compound	space group	system	method	remark	net spin magnetic moment per cell [μ_B]	maximum atom-resolved spin moment [μ_B]
Sn<sub>2</sub>ZrHfS<sub>8</sub>	P3m1	neutral H in an interstitial position (H<sub>i</sub>), 36-atom host supercell	PBE	doubtful	0.000	0.000
Tl<sub>3</sub>AsSe<sub>3</sub>	R3m	neutral Se-on-As antisite (Se<sub>As</sub>), 28-atom host supercell	PBE	doubtful: the moment doesn't fit the electron count, so bands are partly filled on this k-mesh	0.750	0.115
Mg<sub>6</sub>S<sub>2</sub>Se<sub>3</sub>Te	P3m1	neutral vacancy on the Mg sublattice (V<sub>Mg</sub>) (next to 3 Se and 1 Te), 48-atom host supercell	r²SCAN	doubtful: the moment doesn't fit the electron count, so bands are partly filled on this k-mesh	0.666	0.205
Al<sub>4</sub>PAs<sub>3</sub>	Amm2	neutral vacancy on the Al sublattice (V<sub>Al</sub>) (next to 2 As and 2 P), 32-atom host supercell	PBE+D3(BJ)	doubtful	0.437	0.064
rutile MgF2	P42/mnm	neutral Mg vacancy, under +1.5% of biaxial strain in the (001) plane, 24-atom cell	revPBE	-	1.999	0.295
Ga<sub>5</sub>P<sub>2</sub>As<sub>2</sub>Sb	Cm	Fe replacing Ga (Fe<sub>Ga</sub>) (next to 3 P and 1 Sb), substitution level 1/15	PBE	doubtful: the moment doesn't fit the electron count, so bands are partly filled on this k-mesh	4	3.035
TiSiC<sub>2</sub>	P6<sub>3</sub>mc	neutral H in an interstitial position (H<sub>i</sub>), 32-atom host supercell	r²SCAN	doubtful	0.200	0.098
GeSiN<sub>2</sub>O	Cc	Al replacing Ge (Al<sub>Ge</sub>), with 25% aluminum	LDA	doubtful: the moment doesn't fit the electron count, so bands are partly filled on this k-mesh	0.740	0.136